Crystal & Symmetry & Method & Average Bader charge of K [e] & Average Bader charge of Sc [e] & Average Bader charge of Ge [e] & Average Bader charge of Te [e] \\
\hline
KScGeTe3 & P21/m & r2SCAN+rVV10 & 0.80 & 1.70 & 0.30 & -0.94 \\